Calculated properties

At the HISS level, a (001)-oriented surface of orthorhombic Ca3TaN3 (Cmcm, orthorhombic) (film 10.2 angstroms in thickness) shows a theoretical energy band gap of 1.25 eV. At the HSE06 level, Te substituting for S (site 4 of 4) in K4PdP2S8 (P-1) (1 in 16) shows a theoretical widest band gap in the vicinity of the Fermi level of 2.510 eV and a theoretical electronic gap between occupied and empty levels of 2.510 eV.